When VNiSi (space group P-62m, hexagonal) is calculated with DFT (PBEsol) (remark: not the ground state), the density of states within about 0.2 eV of the Fermi level is 0.952 states/eV per atom, the spin polarisation near the Fermi level is 16.99 %, the shear modulus (Hill average) is 117.1 GPa, the Young's modulus (Hill average) is 296.3 GPa, the largest spin moment on one atom is 0.406 μB and the energy relative to the Pnma structure is 38.69 meV/atom. We ran HSE06 hybrid DFT on Pb3SnSe2Te2 (space group P4mm, tetragonal) and found that its computed smallest direct gap is 0.681 eV. We ran r2SCAN meta-GGA on SrAg3Al2 (space group P6/mmm) (-1.5% uniaxial strain along [0001]) and found that its mean transverse strain is 0.498 %. When Cr2MoSe4Te2 (space group P3m1, trigonal) (4.5 GPa) is calculated with r²SCAN+rVV10 (remark: not the ground state; doubtful), the lattice constant a is 3.263 Å, the lattice constant c is 19.44 Å, the density is 7.145 g/cm³, the mean distance to the nearest neighbour is 2.505 Å, the shortest distance from Se to its first shell of neighbours is 2.420 Å and the longest distance from Se to its first shell of neighbours is 2.422 Å.